CdPb2S3 in Immm, +0.8% biaxial strain in the (001) plane by DD-RSH-CAM -> computed electronic band gap 1.12 eV
ordered Hf2Se0.5S0.5 in Amm2, #38 by SG4 -> computed electronic band gap 0.00 eV
TiTaCd2 in P4/mmm, #123 by DFT (r2SCAN) -> density 10.12 g cm⁻³, average distance from each atom to its closest neighbor 2.864 angstrom, unit-cell edge length a 2.864 angstrom, unit-cell edge length c 9.077 angstrom, average Cd-site bond length (12 nearest neighbors) 2.982 angstrom
rubidium dibromoiodide in P63/mmc, #194 by DD-RSH-CAM -> computed minimum direct band gap 4.883 eV
CdPtNiPb in F-43m, #216 by r2SCAN-L -> mean atomic volume 18.1 Å^3/atom
InCoF6 in R-3, #148 by MACE-MPA-0 (machine-learned potential) -> C44 34.13 GPa, Hill-averaged Poisson ratio 0.032, polycrystalline longitudinal elastic wave velocity vl 3.756 km s⁻¹, speed of sound (shear waves, polycrystal) 2.611 km s⁻¹, Debye temperature derived from elastic moduli 340.5 K
BaAg2SnO4 in I222 by SevenNet-0 (machine-learned potential) -> B0 57 GPa
ErNbAl4 in F-43m, #216 by MACE-MPA-0 (machine-learned potential) -> polycrystalline longitudinal elastic wave velocity vl 6.384 km s⁻¹, speed of sound (shear waves, polycrystal) 3.763 km s⁻¹, Debye temperature derived from elastic moduli 475.8 K
titanium digermanide in I4/mmm, #139 by DFT-LDA -> lowest q = 0 optical phonon frequency ν_opt (minus sign if imaginary) 137.4 cm^-1
AlBAsSb in Pmm2, #25, +3% axial strain in the [001] direction by BEEF-vdW -> mean atomic volume 21.7 Å^3/atom
Ag2SI4 in I4/m by MACE-MPA-0 (machine-learned potential) (remark: doubtful: it relaxed to a cell whose proportions differ from the given one's by over 8%) -> formation enthalpy -0.16 eV per atom
ordered Ga0.2Al0.8As in Cm, #8 by PET-MAD-S 1.6 (machine-learned potential) -> B0 67 GPa
ordered MgS0.2Se0.8 in I4/mmm, #139, +1.5% equibiaxial strain in (001) by DFT (PBEsol) -> lowest q = 0 optical phonon frequency ν_opt (minus sign if imaginary) 63.63 cm^-1, orientationally averaged electronic relative permittivity εr,∞ 6.413, polarization-averaged long-wavelength refractive index 2.532, Δn (ne − no) -0.023
Pt2SiGe2 in Cm by BLYP -> density of states within about 0.2 eV of the Fermi energy 0.336 states/eV per atom
BaAuZn2 in R3m by DFT (r2SCAN) -> mean atomic volume 25.3 Å^3/atom
HfZrCS in P-6m2, #187 by hybrid DFT (HSE06) -> mean atomic volume 15.0 Å^3/atom